DFT results

baddeleyite-type HfO<sub>2</sub>, C on the O site, oxygen site having 4 hafnium neighbours, mean distance 2.20 Å, excess of spin-up over spin-down worth 1 μB at charge -1 and 0 μB at charge -2; HISS (remark: one charge is never the lowest (negative U); the host also self-traps holes; such values missed their lab check); E<sub>em</sub> for hole capture at q = -2 (vertical, if radiative) 2.64 eV; E<sub>opt</sub> (vertical), hole photoionization to the valence band from charge -1 4.73 eV